Simulation summary

r2SCAN+rVV10//rev-vdW-DF2 run on the reaction CuH* → Cu* + H* on Al/Cu-terminated θ-CuAl2(101) (remark: this method puts whole depositions too far uphill) finished: ΔrE for separately adsorbed species = -0.22 eV
DD-RSH-CAM run on α-gallia, Cd-for-Ga substitution (Cd_Ga) (remark: this charge state isn't settled) finished: shortest Cd–O bond length, q = +3 = 2.09 Å, cadmium displacement from the lattice site in the +3 charge state = 0.57 Å, shortest Cd–O bond length, q = +1 = 2.07 Å, cadmium displacement from the lattice site in the +1 charge state = 0.01 Å, shortest Cd–O bond length, q = -1 = 2.10 Å, cadmium displacement from the lattice site in the -1 charge state = 0.22 Å
harmonic transition-state theory on rev-vdW-DF2 run on reaction Ni(Me-amd)2* → Ni(CH3NC(CH3)NCH2)(Me-amd)* + H* on Al/Ni-terminated NiAl(110) precovered with 12.2 Al per nm², 1.64 nm² cell, Me-amd: N,N'-dimethylacetamidinate (remark: this method missed its lab check on clean surfaces' barriers; the surface itself rearranges; may be too fast, as any rise to the separated fragments isn't counted) finished: log10 of the reactive sticking probability at 300 °C = 0.0
DD-PBE0 on HSE06 geometries run on monoclinic HfO2 (P21/c), Ca on Hf's site next to Ti on Hf's site, charge -1, spin 1/2, about C1 symmetry, nucleus: Hf with 7 O at 2.04 to 2.21 Å, 2.17 Å from the atom with the most spin (remark: this charge is never the stable one; the isotropic part lacks core polarization) finished: ¹⁷⁷Hf Fermi contact hyperfine interaction = -10.4 MHz, axial part (A∥ − A_iso)/2 of the ¹⁷⁷Hf hyperfine tensor = -0.51 MHz
r2SCAN+rVV10 run on hydroxylated wurtzite ZnO(10-10) with 3.0 on-top OH, 3.0 μ-OH and 3.0 H2O per square nanometre, C atom (in CHO2; bonded to H and 2 O) of reacted HCOOH (split into CHO2 (on Zn) and H (on O)), coverage 0.75 × 10¹⁴ cm⁻² (remark: other products may be lower) finished: carbon–hydrogen bond length = 1.11 Å, min. C-O bond distance = 1.25 Å, largest bonded C–O distance = 1.26 Å, z − z(top heavy atom of the adsorbate-free surface) = 1.0 Å
ωB97M-V with measured sublimation enthalpies run on reaction MoCp(CO)2(NO)(g) + 1/2 CH3CH(CH3)OH(g) → Mo(s) + 1/2 CpH(g) + 1/2 CH3C(CH3)O(g) + 5/8 CH2CHCCH(g) + 3/2 CO2(g) + 1/2 HCN(g) + 1/4 N2(g) (remark: this method missed its lab check) finished: reaction enthalpy at 298 K = -0.98 eV
r²SCAN run on bixbyite indium sesquioxide (Ia-3), Ag-for-In substitution (Ag_In), 6-fold O-coordinated In site, mean distance 2.18 Å, total magnetic moment 1 μB for q = +1 and 0 μB for q = 0, metastable configuration for q = 0 (remark: a lower electronic state was found; the host also self-traps holes; from an extrapolated curve; such barriers missed their lab check, and real ones can be far lower) finished: ΔEb for hole capture, q = 0 (classical, from potential energy curves along the configuration coordinate) = 0.00 eV
PBEsol ΔSCF on r2SCAN geometries run on monoclinic ZrO2 (P21/c), F on O's site next to Mg on Zr's site, charge -1, on the O site with 3 Zr at 2.05 to 2.16 Å, atom: F with 1 Mg at 2.17 Å, 2 Zr at 2.17 to 2.26 Å and 4 O at 2.57 to 2.78 Å, part of the defect (remark: such values missed their lab check, which had only other elements) finished: F 1s core-level shift with respect to F_O in the +1 charge state = -0.88 eV